Compound, Case, Functional, Remark, Mean tilt of the tails from the surface normal [degrees]
adsorbate-free Cu(100) surface, "ordered monolayer of the amine C8H19N (R-NH2 → RNH2*, R = octyl), packing density 4.51 molecules/nm², 2 per supercell", rev-vdW-DF2, this kind of calculation missed its lab check; such tilts were far too large; not every molecule is bonded to the surface, 34.5